Relaxed structures from a DFT study of Co(CO)2 adsorbed on Al/Co-terminated CoAl(110) precovered with 6.6 Al(CH3) per nm²

They can include metastable forms and reference structures, such as a clean host or a free molecule. Learned potentials proposed many of the starting structures, and made any amorphous part.

A slab (Al38C8Co33H18O2), relaxed in rev-vdW-DF2 with the first 32 atoms held:
99
Lattice="9.8332 0 0 -3.2777 9.2708 0 0 0 25" pbc="T T F"
Al 0 0 6
Co 2.458 0 6
Al 4.917 0 6
Co 7.375 0 6
Co -0.819 2.318 6
Al 1.639 2.318 6
Co 4.097 2.318 6
Al 6.555 2.318 6
Al -1.639 4.635 6
Co 0.819 4.635 6
Al 3.278 4.635 6
Co 5.736 4.635 6
Co -2.458 6.953 6
Al 0 6.953 6
Co 2.458 6.953 6
Al 4.917 6.953 6
Co 0.819 1.159 8.007
Al 3.278 1.159 8.007
Co 5.736 1.159 8.007
Al 8.194 1.159 8.007
Al 0 3.477 8.007
Co 2.458 3.477 8.007
Al 4.917 3.477 8.007
Co 7.375 3.477 8.007
Co -0.819 5.794 8.007
Al 1.639 5.794 8.007
Co 4.097 5.794 8.007
Al 6.555 5.794 8.007
Al -1.639 8.112 8.007
Co 0.819 8.112 8.007
Al 3.278 8.112 8.007
Co 5.736 8.112 8.007
Co 7.36 0.002 10.035
Al 9.82 0.013 10.027
Co -0.802 2.318 10.012
Al 1.648 2.304 10.033
Co 4.1 2.314 10.011
Al 6.553 2.321 10.011
Al -1.616 4.644 10.006
Co 0.838 4.617 10.036
Al 3.289 4.628 10.024
Co 5.741 4.655 9.987
Al -0.006 6.927 9.998
Co 2.465 6.939 10.006
Al 4.906 6.966 10.014
Co 7.369 6.967 10.012
Co -0.837 9.264 10.003
Al 1.634 9.267 10.012
Co 0.773 8.027 11.932
Al 3.263 1.057 12.012
Al 8.125 1.227 12.008
Co 7.436 3.534 11.96
Al 5.018 3.551 11.986
Al 1.658 5.77 12.043
Al 6.578 5.807 11.975
Al -1.676 8.117 12.022
Co 5.691 1.133 12.093
Co 0.791 1.151 12.129
Co 2.514 3.434 12.088
Al 0.049 3.459 12.066
Co -0.808 5.792 12.119
Co 4.102 5.83 12.067
Al 3.216 8.114 12.066
Co 5.696 8.138 12.09
Co 4.401 2.273 13.839
C 5.649 0.818 13.91
Al 8.124 4.503 13.949
Al 0.022 7.128 13.939
Al 9.613 0.141 13.999
Al 3.35 4.571 14.028
Al 5.029 6.872 13.969
Al 1.923 2.128 14.098
O 6.021 0.073 14.773
C 4.618 2.646 15.515
H 2.512 6.456 15.633
C 2.526 5.354 15.667
C 8.913 0.345 15.835
H 1.483 5.012 15.758
C 5.522 6.438 15.837
C -0.196 7.627 15.828
C 8.223 4.261 15.895
H 8.61 1.397 15.959
H 5.582 5.355 16.015
H -1.213 8.022 15.998
H 4.737 9.01 15.988
C 1.618 2.135 16.064
H 6.496 6.88 16.096
H 0.521 8.425 16.081
H 7.534 3.473 16.236
H -0.588 3.966 16.178
H 0.589 2.31 16.392
H 7.985 5.18 16.447
H 1.933 1.157 16.464
H 2.258 2.891 16.534
H -0.042 6.791 16.524
H 4.781 6.846 16.539
H 9.64 0.106 16.622
O 4.883 2.827 16.635
H 3.044 5.065 16.595

A slab (Al38C8Co33H18O2, net moment 0.1 μB), relaxed in rev-vdW-DF2 with the first 32 atoms held:
99
Lattice="9.8332 0 0 -3.2777 9.2708 0 0 0 25" pbc="T T F"
Al 0 0 6
Co 2.458 0 6
Al 4.917 0 6
Co 7.375 0 6
Co -0.819 2.318 6
Al 1.639 2.318 6
Co 4.097 2.318 6
Al 6.555 2.318 6
Al -1.639 4.635 6
Co 0.819 4.635 6
Al 3.278 4.635 6
Co 5.736 4.635 6
Co -2.458 6.953 6
Al 0 6.953 6
Co 2.458 6.953 6
Al 4.917 6.953 6
Co 0.819 1.159 8.007
Al 3.278 1.159 8.007
Co 5.736 1.159 8.007
Al 8.194 1.159 8.007
Al 0 3.477 8.007
Co 2.458 3.477 8.007
Al 4.917 3.477 8.007
Co 7.375 3.477 8.007
Co -0.819 5.794 8.007
Al 1.639 5.794 8.007
Co 4.097 5.794 8.007
Al 6.555 5.794 8.007
Al -1.639 8.112 8.007
Co 0.819 8.112 8.007
Al 3.278 8.112 8.007
Co 5.736 8.112 8.007
Al 4.916 0.005 10.017
Al 1.634 2.322 9.997
Co 4.095 2.34 10.022
Al 6.548 2.311 10.007
Co 9.006 2.311 9.988
Co 0.822 4.646 10.011
Al 3.277 4.646 10.029
Co 5.729 4.624 10.023
Al 8.188 4.641 10.004
Co -2.437 6.944 10.015
Al 4.92 6.937 10.005
Al 0.001 6.962 10.034
Co 2.454 6.955 10.037
Al -3.253 9.268 10.019
Co -0.812 9.264 10.024
Co 4.088 9.265 9.991
Al -0.112 3.442 11.942
Co 5.723 8.064 11.946
Al 8.261 1.067 11.971
Co 0.878 1.202 12.038
Al 3.294 1.187 11.971
Co 7.338 3.444 12.033
Al 6.577 5.783 12.029
Al 3.276 8.131 12.024
Co 5.756 1.177 12.077
Co 2.42 3.456 12.078
Al 4.904 3.483 12.09
Co -0.802 5.799 12.052
Co 4.13 5.791 12.11
Al 1.679 5.851 12.053
Al -1.691 8.103 12.122
Co 0.796 8.172 12.112
C 1.283 2.688 13.514
Co 0.829 4.471 13.847
Al 6.832 2.159 13.949
Al 5.011 7.155 13.937
Al 4.803 0.141 13.983
Al -1.591 4.586 14.002
O 1.283 1.584 14.094
Al 3.218 4.705 14.101
Al 0.16 6.854 14.082
H 8.818 1.99 15.563
C 0.699 4.473 15.567
C 7.733 1.817 15.675
H 6.269 4.561 15.681
C 7.254 5.036 15.656
H 7.092 6.121 15.725
C 4.689 0.724 15.87
C 3.687 4.086 15.923
C -0.36 7.43 15.911
C 4.779 7.452 15.871
H -1.034 8.302 15.889
H 7.595 0.767 15.964
H 5.1 1.727 16.034
H 3.089 3.182 16.117
H 4.734 3.847 16.138
H 3.766 7.842 16.076
H 3.628 0.755 16.158
H 5.506 8.193 16.238
H -0.864 6.617 16.441
H 7.37 2.44 16.504
H 4.9 6.533 16.458
H 0.517 7.694 16.517
H 5.21 0.045 16.561
H 7.8 4.728 16.56
O 0.612 4.4 16.727
H 3.366 4.842 16.657

A slab (Al38C8Co33H18O2), relaxed in rev-vdW-DF2 with the first 32 atoms held:
99
Lattice="9.8332 0 0 -3.2777 9.2708 0 0 0 25" pbc="T T F"
Al 0 0 6
Co 2.458 0 6
Al 4.917 0 6
Co 7.375 0 6
Co -0.819 2.318 6
Al 1.639 2.318 6
Co 4.097 2.318 6
Al 6.555 2.318 6
Al -1.639 4.635 6
Co 0.819 4.635 6
Al 3.278 4.635 6
Co 5.736 4.635 6
Co -2.458 6.953 6
Al 0 6.953 6
Co 2.458 6.953 6
Al 4.917 6.953 6
Co 0.819 1.159 8.007
Al 3.278 1.159 8.007
Co 5.736 1.159 8.007
Al 8.194 1.159 8.007
Al 0 3.477 8.007
Co 2.458 3.477 8.007
Al 4.917 3.477 8.007
Co 7.375 3.477 8.007
Co -0.819 5.794 8.007
Al 1.639 5.794 8.007
Co 4.097 5.794 8.007
Al 6.555 5.794 8.007
Al -1.639 8.112 8.007
Co 0.819 8.112 8.007
Al 3.278 8.112 8.007
Co 5.736 8.112 8.007
Co 2.458 0 9.988
Al 4.914 0.027 9.997
Co 7.375 0.001 10.012
Al 1.633 2.325 10.014
Co 4.092 2.33 10.019
Al 6.548 2.323 10.029
Co 9.004 2.315 10.009
Al -1.632 4.62 10.024
Co 0.819 4.636 10.002
Co 5.736 4.636 10.018
Al 3.27 4.652 10.024
Co -2.454 6.941 10.019
Al 0.006 6.947 10.013
Al 4.924 6.949 10.028
Co 2.467 6.956 10.009
Al 6.558 9.244 9.998
Co 0.792 1.065 11.939
Co 0.845 8.207 11.938
Al 8.203 1.137 12.008
Co 2.451 3.537 11.987
Al 4.895 3.487 12.044
Co -0.813 5.735 11.985
Al 6.575 5.786 12.043
Al 3.267 8.135 12.007
Al 3.183 1.225 12.055
Co 5.714 1.174 12.099
Al 0.004 3.36 12.098
Co 7.351 3.466 12.086
Co 4.119 5.807 12.086
Al 1.633 5.912 12.098
Al -1.546 8.047 12.056
Co 5.756 8.099 12.098
Al 0.202 0.056 13.932
Co 0.818 4.635 13.933
Al 1.433 9.217 13.932
Al 6.645 2.264 13.98
Al 3.198 4.517 14.045
Al -1.561 4.761 14.043
Al 4.821 7.013 13.979
C 0.628 3.395 15.122
C 1.005 5.881 15.116
C 4.324 0.135 15.846
C 3.864 4.029 15.843
C 7.605 5.277 15.833
C 7.058 1.979 15.89
C 4.386 7.325 15.879
C -2.713 9.145 15.851
H 4.953 3.998 15.973
H 6.516 5.348 15.951
H 1.487 0.407 16.112
H 4.202 1.196 16.107
H 8.089 2.273 16.126
O 0.601 2.739 16.084
H 3.455 3.039 16.096
H -1.789 6.256 16.082
O 1.029 6.542 16.075
H 3.362 7.009 16.116
H -2.597 8.085 16.119
H 4.476 8.393 16.117
H 0.121 8.871 16.094
H 6.936 0.921 16.156
H 9.595 0.294 16.472
H 6.388 2.554 16.544
H 1.84 8.99 16.481
H 7.973 4.566 16.588
H 3.462 4.734 16.587
H 5.068 6.787 16.553

A slab (Al38C8Co33H18O2), relaxed in rev-vdW-DF2 with the first 32 atoms held:
99
Lattice="9.8332 0 0 -3.2777 9.2708 0 0 0 25" pbc="T T F"
Al 0 0 6
Co 2.458 0 6
Al 4.917 0 6
Co 7.375 0 6
Co -0.819 2.318 6
Al 1.639 2.318 6
Co 4.097 2.318 6
Al 6.555 2.318 6
Al -1.639 4.635 6
Co 0.819 4.635 6
Al 3.278 4.635 6
Co 5.736 4.635 6
Co -2.458 6.953 6
Al 0 6.953 6
Co 2.458 6.953 6
Al 4.917 6.953 6
Co 0.819 1.159 8.007
Al 3.278 1.159 8.007
Co 5.736 1.159 8.007
Al 8.194 1.159 8.007
Al 0 3.477 8.007
Co 2.458 3.477 8.007
Al 4.917 3.477 8.007
Co 7.375 3.477 8.007
Co -0.819 5.794 8.007
Al 1.639 5.794 8.007
Co 4.097 5.794 8.007
Al 6.555 5.794 8.007
Al -1.639 8.112 8.007
Co 0.819 8.112 8.007
Al 3.278 8.112 8.007
Co 5.736 8.112 8.007
Al 4.919 0.011 10.015
Al 9.814 0.005 10.017
Co -0.811 2.312 10.009
Al 1.645 2.303 10.016
Co 4.101 2.317 10.015
Al 6.551 2.319 10.027
Al -1.616 4.647 10.006
Co 0.837 4.621 10.026
Al 3.293 4.633 10.02
Co 5.738 4.651 10
Al -0.003 6.925 9.995
Co 2.469 6.945 10.005
Al 4.902 6.966 10.023
Co 7.362 6.957 10.009
Co -0.832 9.264 9.988
Co 7.363 0.012 10.057
Co 7.435 3.538 11.947
Co 0.794 8.044 11.912
Al 3.245 1.05 12.019
Co 2.496 3.436 12.043
Al 0.028 3.468 12.039
Al 5.001 3.546 12.026
Al 1.658 5.767 12.028
Al 6.561 5.814 11.992
Al -1.639 8.095 11.967
Co 0.786 1.135 12.059
Al 8.159 1.22 12.082
Co 4.093 5.827 12.087
Al 3.203 8.134 12.066
Co 5.699 8.13 12.107
Co 5.702 1.193 12.156
Co -0.802 5.8 12.155
Co 4.24 2.207 13.883
Al 0.136 7.181 13.942
C 5.864 1.142 13.997
Al 1.724 2.255 14.012
Al 3.335 4.538 14.023
Al 8.045 4.528 13.956
Al 4.931 6.922 13.999
Al -3.159 9.19 13.973
O 6.548 0.731 14.889
H 1.319 5.199 15.469
C 4.072 2.324 15.6
C 0.632 2.653 15.632
H 0.249 3.68 15.582
C 2.403 5.194 15.65
H -0.247 1.999 15.724
C 7.564 4.331 15.85
C 0.502 7.807 15.769
C -2.576 8.911 15.846
H 2.682 6.216 15.911
H 1.591 7.939 15.856
H 0.059 8.801 15.9
H 6.498 4.565 15.977
C 5.068 6.725 15.967
H -2.18 7.897 15.987
H 1.485 0.345 16.148
H 7.7 3.279 16.144
H 4.692 5.762 16.328
H 6.097 6.826 16.318
H 4.47 7.518 16.449
H 2.574 4.566 16.537
H -1.692 4.961 16.545
H 6.413 9.046 16.538
H 1.198 2.576 16.572
H 0.165 7.156 16.588
O 4.033 2.346 16.763

A slab (Al38C8Co33H18O2), relaxed in rev-vdW-DF2 with the first 32 atoms held:
99
Lattice="9.8332 0 0 -3.2777 9.2708 0 0 0 25" pbc="T T F"
Al 0 0 6
Co 2.458 0 6
Al 4.917 0 6
Co 7.375 0 6
Co -0.819 2.318 6
Al 1.639 2.318 6
Co 4.097 2.318 6
Al 6.555 2.318 6
Al -1.639 4.635 6
Co 0.819 4.635 6
Al 3.278 4.635 6
Co 5.736 4.635 6
Co -2.458 6.953 6
Al 0 6.953 6
Co 2.458 6.953 6
Al 4.917 6.953 6
Co 0.819 1.159 8.007
Al 3.278 1.159 8.007
Co 5.736 1.159 8.007
Al 8.194 1.159 8.007
Al 0 3.477 8.007
Co 2.458 3.477 8.007
Al 4.917 3.477 8.007
Co 7.375 3.477 8.007
Co -0.819 5.794 8.007
Al 1.639 5.794 8.007
Co 4.097 5.794 8.007
Al 6.555 5.794 8.007
Al -1.639 8.112 8.007
Co 0.819 8.112 8.007
Al 3.278 8.112 8.007
Co 5.736 8.112 8.007
Al 1.62 2.291 9.939
Co 7.384 0.011 10.034
Co 4.087 2.296 9.971
Al 6.552 2.324 10.008
Co 9.001 2.313 10.027
Al -1.639 4.643 10.023
Co 0.814 4.639 10.014
Al 3.279 4.654 9.98
Co 5.745 4.664 10.013
Al 0.01 6.946 10.04
Co 2.462 6.948 10.043
Al 4.928 6.965 10.042
Co -0.814 9.252 10.033
Al 1.651 9.259 10.014
Al 6.553 9.268 10.031
Co -2.448 6.963 10.052
Co 2.352 3.367 11.894
Al 4.838 3.492 11.853
Al 3.332 1.111 11.987
Al -0.026 3.482 11.986
Al 1.673 5.736 12.042
Al 6.586 5.802 12.033
Al -1.619 8.116 12.044
Al 3.326 8.111 11.988
Co 0.88 1.218 12.103
Co 5.721 1.186 12.084
Al 8.162 1.196 12.055
Co 7.357 3.481 12.099
Co 0.87 8.095 12.145
Co -0.791 5.775 12.162
Co 4.146 5.769 12.179
Co 5.755 8.174 12.186
C 1.791 2.316 13.315
Al 6.007 2.693 13.936
Co 3.595 3.821 13.916
C 3.518 5.583 13.883
Al 0.065 0.2 13.999
Al -1.559 4.484 14.015
Al 0.014 6.965 14.031
Al 1.858 9.214 14.002
Al 5.148 7.045 14.162
O 2.215 2.489 14.493
O 3.385 6.438 14.83
C 4.956 3.186 15.604
H 4.143 3.982 15.633
C 0.183 0.566 15.928
C -1.241 3.956 15.903
C 6.065 6.655 15.869
H 7.133 6.899 15.907
C 2.43 9.263 15.912
C 0.018 7.078 16.009
H 6.547 0.693 16.066
H 0.479 1.611 16.087
H 4.521 2.313 16.104
H 8.309 2.905 16.071
H -0.169 4.05 16.143
H 5.932 5.6 16.142
H 2.766 8.263 16.22
H 5.701 3.634 16.282
H 1.004 6.747 16.374
H -0.129 8.113 16.351
H -2.327 9.198 16.393
H 9.07 0.375 16.456
H -0.74 6.452 16.492
H 4.903 0.293 16.598
H 8.033 4.569 16.625
H 5.562 7.247 16.653

A slab (Al38C6Co32H18), relaxed in rev-vdW-DF2 with the first 32 atoms held:
94
Lattice="9.8332 0 0 -3.2777 9.2708 0 0 0 25" pbc="T T F"
Al 0 0 6
Co 2.458 0 6
Al 4.917 0 6
Co 7.375 0 6
Co -0.819 2.318 6
Al 1.639 2.318 6
Co 4.097 2.318 6
Al 6.555 2.318 6
Al -1.639 4.635 6
Co 0.819 4.635 6
Al 3.278 4.635 6
Co 5.736 4.635 6
Co -2.458 6.953 6
Al 0 6.953 6
Co 2.458 6.953 6
Al 4.917 6.953 6
Co 0.819 1.159 8.007
Al 3.278 1.159 8.007
Co 5.736 1.159 8.007
Al 8.194 1.159 8.007
Al 0 3.477 8.007
Co 2.458 3.477 8.007
Al 4.917 3.477 8.007
Co 7.375 3.477 8.007
Co -0.819 5.794 8.007
Al 1.639 5.794 8.007
Co 4.097 5.794 8.007
Al 6.555 5.794 8.007
Al -1.639 8.112 8.007
Co 0.819 8.112 8.007
Al 3.278 8.112 8.007
Co 5.736 8.112 8.007
Co 2.441 0.001 10.006
Al 4.925 0.004 10.001
Al 9.823 0.009 10.027
Co -0.802 2.317 10.006
Al 1.649 2.309 10.026
Co 4.083 2.337 10.014
Al 6.547 2.313 10.001
Al -1.633 4.641 10.006
Co 0.826 4.624 10.015
Al 3.287 4.63 10.028
Co 5.72 4.641 10.01
Al -0.006 6.947 10.006
Co 2.474 6.947 10.01
Al 4.907 6.959 10.028
Co 7.368 6.965 10.015
Co 4.111 9.252 10.015
Co 5.736 1.159 11.934
Al 3.349 1.09 12.019
Al 8.123 1.228 12.021
Al 0.018 3.465 12.024
Co 7.397 3.506 11.958
Al 1.623 5.805 11.968
Al 6.57 5.784 11.969
Al -1.657 8.124 12.023
Co 0.797 8.082 11.959
Co 0.82 1.159 12.106
Al 4.986 3.449 12.124
Co 2.488 3.457 12.11
Co -0.82 5.794 12.111
Co 4.097 5.795 12.103
Al 3.208 8.14 12.123
Co 5.707 8.133 12.111
Al 8.12 4.473 13.922
Al 0.071 7.114 13.923
Al 9.636 0.146 13.981
Al 1.842 2.172 13.98
Al 3.118 4.745 13.973
Al 5.073 6.846 13.974
C 9.143 0.492 15.869
C 2.354 1.832 15.864
C 8.224 4.171 15.868
C 2.633 5.084 15.868
C 5.545 6.513 15.872
C -0.045 7.413 15.869
H 8.088 0.216 16.029
H 3.409 2.114 16.013
H 2.258 0.765 16.108
H 9.246 1.559 16.109
H -0.593 3.838 16.142
H 1.621 4.712 16.084
H 5.518 5.439 16.113
H 2.654 6.158 16.104
H 6.557 6.882 16.095
H -1.058 7.764 16.131
H 7.523 3.379 16.174
H 0.668 8.19 16.186
H 8.009 5.072 16.458
H 0.146 6.506 16.458
H 1.751 2.394 16.593
H 3.322 4.579 16.561
H 4.853 7.024 16.558
H 6.473 9.2 16.592
